Calculated properties

clean Ta(110), O atom (in CH2O; bonded to C, and to 2 Ta of the surface) of the adsorbed product of the step OMe* → H2C=O* + H* (earlier: OMe is adsorbed alone), at a coverage of 0.81/nm² by RPBE ΔSCF on r²SCAN+rVV10 geometries (remark: not checked against measurements; the product may have lower forms) -> core-level O 1s binding-energy shift (relative to O bonded to H and C in gaseous MeOH, after adding the adsorbate-free surface's work function) -2.91 eV
amorphous In-Zn-O with In:Zn = 1:3, O atom (of a hydroxyl; neighbours Zn at 1.94 Å (which has 4 O), Zn at 2.14 Å (5 O), In at 2.45 Å (4 O); H at 0.977 Å; 0.98 Å from the defect) at interstitial H (charge -1; as a hydroxyl; nearest metals Zn at 2.4 Å, Zn at 2.9 Å, In at 2.9 Å, Zn at 2.9 Å and In at 3.0 Å) by r²SCAN ΔSCF (remark: a learned potential made the glass; it may ionize in a larger cell; metals trap two of the electrons, and in HSE06 such forms are almost never as stable as charge +1; includes a lasting rearrangement of the glass; without the cell's charged background, about 0.2 eV higher per unit of positive charge) -> core-level O 1s binding-energy shift (relative to its element's mean in the defect-free film) 1.23 eV
amorphous InGaZnO$_{4}$ surface at a coverage of 6.9 OH per nm², O atom (in C3H10NOSn; bonded to H and Sn, and to Ga of the surface) of the adsorbed product of the step O-SnMe(NMe2)2* + H2O → O-SnMe(NMe2)(OH)* + HNMe2 (earlier: SnMe(NMe2)3 binds at O-H and loses NMe2 as HNMe2), at a coverage of 0.86/nm² by r²SCAN ΔSCF on r²SCAN+rVV10 geometries (remark: not checked against measurements; one small patch, and a learned potential made the glass; the surface is metastable, as it has a lower form; the product may have lower forms) -> core-level O 1s binding-energy shift (relative to O bonded to 2 H in gaseous H2O) -3.49 eV, initial-state part of the O 1s shift (relative to O bonded to 2 H in gaseous H2O) 0.01 eV, final-state (screening) part of the O 1s shift (relative to O bonded to 2 H in gaseous H2O) -3.50 eV
amorphous In-Ga-Zn-O (In:Ga:Zn = 1:2:1), O atom (neighbours Ga at 1.84 Å (which has 4 O), Ga at 1.89 Å (4 O), Zn at 2.01 Å (4 O); H at 2.19 Å; 2.19 Å from the defect) at interstitial H (charge -1; as H on metal; nearest metals In at 1.7 Å, Ga at 1.8 Å, Ga at 2.5 Å, Zn at 3.1 Å and Ga at 3.4 Å) by r²SCAN ΔSCF (remark: not checked against measurements; a learned potential made the glass; usually not the lowest form at this charge; includes a lasting rearrangement of the glass; without the cell's charged background, about 0.2 eV higher per unit of positive charge) -> core-level O 1s binding-energy shift (relative to its element's mean in the defect-free film) -0.47 eV
amorphous In-Ga-Zn-O (In:Ga:Zn = 4:1:1), O atom (neighbours Ga at 1.86 Å (which has 3 O), In at 2.01 Å (4 O), In at 2.15 Å (5 O); 2.48 Å from the defect) at an O vacancy holding one H (charge +1; as H on metal; the missing O was bonded to 2 In, 1 Ga and 1 Zn; nearest metals Ga at 1.9 Å, In at 2.3 Å, Zn at 2.5 Å, In at 2.7 Å and In at 3.9 Å) by LAK ΔSCF on r²SCAN geometries (remark: not checked against measurements; a learned potential made the glass; without the cell's charged background, about 0.2 eV higher per unit of positive charge) -> core-level O 1s binding-energy shift (relative to its element's mean in the defect-free film) 0.52 eV
4H-SiC(0001) with an overlayer of Al$_{2}$O$_{3}$, O atom (bonded to 4 Al at 1.85 to 2.27 Å; 2.4 Å from the defect's centre; 2.2 Å into the amorphous Al2O3 from the interface at the C face (000-1) of 4H-SiC) at an O vacancy (charge +2; 2.1 Å into the amorphous Al2O3 from the interface at the C face (000-1) of 4H-SiC) in a stack by r²SCAN ΔSCF on HSE06 geometries (remark: atoms' shifts narrowly missed their lab check; one small model of the interface; includes a wider rearrangement of the stack) -> core-level O 1s binding-energy shift (relative to the same atom without the defect) 1.61 eV
4H-SiC(1-100) with an overlayer of SiO$_{2}$, O atom (bonded to 2 Si at 1.64 Å with an angle of 137°; 3.6 Å from the defect's centre; 4.7 Å into the amorphous SiO2 from the other interface) at interstitial C (charge 0; 5.7 Å into the amorphous SiO2 from the interface) in a stack by HSE06 ΔSCF (remark: atoms' shifts narrowly missed their lab check; one small model of the interface) -> core-level O 1s binding-energy shift (relative to the mean line inside the amorphous SiO2 without the defect) 0.12 eV
amorphous In-Zn-O with In:Zn = 5:1, O atom (neighbours Zn at 2.09 Å (which has 4 O), In at 2.11 Å (5 O), Zn at 2.15 Å (5 O), In at 2.17 Å (6 O)), pristine, quenched model 3 by r²SCAN ΔSCF (remark: not checked against measurements; a learned potential made the glass) -> core-level O 1s binding-energy shift (relative to its element's mean in the defect-free film) -0.20 eV
amorphous In-Zn-O with In:Zn = 1:5, O atom (neighbours Zn at 1.93 Å (which has 4 O), Zn at 2.04 Å (4 O), Zn at 2.07 Å (4 O), In at 2.18 Å (5 O)), pristine, quenched model 3 by LAK ΔSCF on r²SCAN geometries (remark: not checked against measurements; a learned potential made the glass) -> core-level O 1s binding-energy shift (relative to its element's mean in the defect-free film) -0.40 eV
amorphous Ga-Zn-O with Ga:Zn = 2:1, O atom (of a hydroxyl; neighbours Ga at 1.87 Å (which has 4 O), Zn at 2.06 Å (4 O), Ga at 2.32 Å (6 O); H at 0.979 Å; 0.98 Å from the defect) at an O vacancy holding two H (charge +2; as one H on metal and a hydroxyl; the missing O was bonded to 2 Ga and 1 Zn; nearest metals Ga at 1.7 Å, Zn at 2.0 Å, Ga at 2.5 Å, Zn at 2.9 Å and Ga at 3.1 Å) by r²SCAN ΔSCF (remark: a learned potential made the glass; includes a lasting rearrangement of the glass; without the cell's charged background, about 0.2 eV higher per unit of positive charge) -> core-level O 1s binding-energy shift (relative to its element's mean in the defect-free film) 1.72 eV
amorphous In-Ga-O with In:Ga = 2:1, O atom (of a hydroxyl; neighbours In at 2.24 Å (which has 5 O), In at 2.29 Å (6 O), In at 2.37 Å (6 O); H at 0.982 Å; 0.98 Å from the defect) at interstitial H (charge -1; as a hydroxyl; nearest metals In at 2.4 Å, In at 2.5 Å, In at 2.5 Å, In at 2.9 Å and Ga at 3.2 Å) by HSE06 ΔSCF on r²SCAN geometries (remark: a learned potential made the glass; it may ionize in a larger cell; metals trap two of the electrons, and in HSE06 such forms are almost never as stable as charge +1; includes a lasting rearrangement of the glass; without the cell's charged background, about 0.2 eV higher per unit of positive charge) -> core-level O 1s binding-energy shift (relative to its element's mean in the defect-free film) 0.55 eV
amorphous In-Ga-Zn-O (In:Ga:Zn = 5:1:6), O atom (neighbours Zn at 1.96 Å (which has 4 O), Zn at 1.98 Å (4 O), Zn at 2.03 Å (4 O), In at 2.20 Å (5 O); 2.44 Å from the defect) at an O vacancy (charge 0; the missing O was bonded to 2 In and 2 Zn; nearest metals In at 1.6 Å, In at 1.9 Å, Zn at 2.3 Å, Zn at 2.7 Å and Zn at 2.9 Å) by LAK ΔSCF on r²SCAN geometries (remark: not checked against measurements; a learned potential made the glass) -> core-level O 1s binding-energy shift (relative to its element's mean in the defect-free film) 0.53 eV
hydroxylated hexagonal La2O3(0001), with 10.0 OH per nm², surface O atom (bonded to H and 2 La, and to Zr of the adsorbate; 0.1 Å above the adsorbate-free surface's top heavy atom) beside the adsorbed product of the step O-H* + Zr(NMe2)4 → O-Zr(NMe2)3* + HNMe2, coverage 0.83 per nm² by PBEsol ΔSCF on r²SCAN+rVV10 geometries (remark: its lab check passed, but had no case like this; one of several forms of this termination; the surface is metastable, as it has a lower form; the substrate's O line converged slowly; the product may have lower forms; a little less sure, as it converged slowly) -> core-level O 1s binding-energy shift (relative to the substrate's own line) 2.40 eV
HfO$_{2}$/SiO$_{2}$ gate stack on Si(110), O atom (bonded to 3 Hf at 2.03 to 2.29 Å; 2.4 Å from the defect's centre; 3.2 Å into the amorphous HfO2 from the SiO2/HfO2 interface nearest the channel's upper face) at an O vacancy (charge 0; 2.9 Å into the amorphous HfO2 from the SiO2/HfO2 interface nearest the channel's upper face) in a stack by r²SCAN ΔSCF on HSE06 geometries (remark: atoms' shifts narrowly missed their lab check; one small model of the interface; includes this model's interface dipole; not converged with the cell's size) -> core-level O 1s binding-energy shift (relative to the mean line inside the amorphous SiO2 on the channel's upper face without the defect) -1.69 eV
amorphous HfO2 on amorphous InGa3Zn2O8, O atom (bonded to 1 Ga at 1.90 Å and 2 Hf at 2.01 to 2.05 Å; 0.7 Å into the amorphous HfO2 from the interface) in a stack by r²SCAN ΔSCF on HSE06 geometries (remark: atoms' shifts narrowly missed their lab check; one small model of the interface) -> core-level O 1s binding-energy shift (relative to the mean line inside the amorphous HfO2) 0.93 eV
non-crystalline HfO$_{2}$ layer over a non-crystalline InGaZnO$_{4}$ underlayer, added O atom (bonded to 1 Zn at 2.00 Å, 1 Hf at 2.07 Å and 1 In at 2.13 Å; 1.1 Å into the amorphous InGaZnO4 from the interface) at interstitial O (charge -2; 1.1 Å into the amorphous InGaZnO4 from the interface) in a stack by r²SCAN ΔSCF on HSE06 geometries (remark: atoms' shifts narrowly missed their lab check; one small model of the interface; includes a wider rearrangement of the stack; atoms move off their sites) -> core-level O 1s binding-energy shift (relative to the mean line inside the amorphous InGaZnO4 without the defect) -1.53 eV
amorphous Ga-Zn-O with Ga:Zn = 1:1, O atom (of a hydroxyl; neighbours Ga at 1.83 Å (which has 4 O), Ga at 1.92 Å (5 O); H at 1.013 Å; 1.01 Å from the defect) at interstitial H (charge +1; as a hydroxyl; nearest metals Zn at 2.5 Å, Ga at 2.5 Å, Ga at 2.5 Å, Ga at 2.6 Å and Zn at 2.8 Å) by r²SCAN ΔSCF (remark: a learned potential made the glass; includes a lasting rearrangement of the glass; without the cell's charged background, about 0.2 eV higher per unit of positive charge) -> core-level O 1s binding-energy shift (relative to its element's mean in the defect-free film) 1.26 eV
amorphous In$_{2}$O$_{3}$, O atom (of those within 4 Å) whose 1s level changes most at interstitial H (charge -1) by HSE06 ΔSCF on r²SCAN geometries (remark: not checked against measurements; a learned potential made the glass; without the cell's charged background, about 0.2 eV higher per unit of positive charge; some sites aren't minima in HSE06; some sites include a lasting rearrangement of the glass; most sites probably have a lower form) -> core-level O 1s binding-energy shift (relative to its element's mean in the defect-free film, mean over 28 sites) -0.32 eV, core-level O 1s binding-energy shift (relative to its element's mean in the defect-free film, lowest of 28 sites) -0.88 eV, core-level O 1s binding-energy shift (relative to its element's mean in the defect-free film, highest of 28 sites) 0.35 eV, core-level O 1s binding-energy shift (relative to its element's mean in the defect-free film, mean over the 10 sites where it's bonded to 3 In) -0.56 eV, core-level O 1s binding-energy shift (relative to its element's mean in the defect-free film, mean over the 18 sites where it's bonded to 4 In) -0.19 eV
amorphous In-Ga-Zn-O (In:Ga:Zn = 3:1:1), O atom (neighbours In at 2.05 Å (which has 6 O), In at 2.05 Å (6 O), In at 2.11 Å (6 O)), pristine, quenched model 7 by HSE06 ΔSCF on r²SCAN geometries (remark: not checked against measurements; a learned potential made the glass) -> core-level O 1s binding-energy shift (relative to its element's mean in the defect-free film) -0.21 eV
Al$_{2}$O$_{3}$/cation-terminated In$_{0.5}$Ga$_{0.5}$As(001), O atom (bonded to 3 Al at 1.70 to 1.93 Å; 5.0 Å from the defect's centre; 5.2 Å into the amorphous Al2O3 from the interface) at an O vacancy (charge 0; 0.8 Å into the amorphous Al2O3 from the interface) in a stack by r²SCAN ΔSCF on HSE06 geometries (remark: atoms' shifts narrowly missed their lab check; one small model of the interface; the alloy is an ordered stand-in; atoms move off their sites) -> core-level O 1s binding-energy shift (relative to the mean line inside the amorphous Al2O3 without the defect) -0.26 eV
clean anatase TiO$_{2}$(101), O atom (bonded to C) of intact adsorbed CoCp(CO)2, at a coverage of 0.86/nm² by PBEsol ΔSCF on r²SCAN+rVV10 geometries (remark: not checked against measurements) -> core-level O 1s binding-energy shift (relative to O bonded to C in gaseous CoCp(CO)2) -0.21 eV
amorphous In-Zn oxide (In:Zn = 1:2), O atom (neighbours Zn at 1.96 Å (which has 4 O), Zn at 1.98 Å (4 O), In at 2.14 Å (5 O), In at 2.46 Å (5 O); 3.73 Å from the defect) at an O vacancy (charge +2; the missing O was bonded to 5 Zn; nearest metals Zn at 2.0 Å, Zn at 2.1 Å, Zn at 2.1 Å, Zn at 2.5 Å and Zn at 2.5 Å) by LAK ΔSCF on r²SCAN geometries (remark: not checked against measurements; a learned potential made the glass; includes a lasting rearrangement of the glass; without the cell's charged background, about 0.2 eV higher per unit of positive charge) -> core-level O 1s binding-energy shift (relative to its element's mean in the defect-free film) -0.02 eV
GeO$_{2}$ film on the Ge(001) substrate, O atom (bonded to 2 Ge at 1.74 to 1.76 Å with an angle of 135°; 2.2 Å from the defect's centre; 0.2 Å into the amorphous GeO2 from the interface) at an O vacancy (charge 0; 0.9 Å into the Ge from the interface) in a stack by r²SCAN ΔSCF on HSE06 geometries (remark: atoms' shifts narrowly missed their lab check; one small model of the interface) -> core-level O 1s binding-energy shift (relative to the same atom without the defect) -0.01 eV
Al$_{0.25}$Ga$_{0.75}$N(0001) with an overlayer of Al$_{2}$O$_{3}$, O atom (bonded to 2 Al at 1.77 Å and 1 Ga at 2.01 Å; 2.3 Å from the defect's centre; 0.9 Å into the amorphous Al2O3 from the interface at the Ga face (0001) of Al0.25Ga0.75N) at interstitial H (charge -1; 0.3 Å into the amorphous Al2O3 from the interface at the Ga face (0001) of Al0.25Ga0.75N) in a stack by r²SCAN ΔSCF on HSE06 geometries (remark: atoms' shifts narrowly missed their lab check; one small model of the interface; the glass has partly ordered) -> core-level O 1s binding-energy shift (relative to the mean line inside the amorphous Al2O3 without the defect) -0.94 eV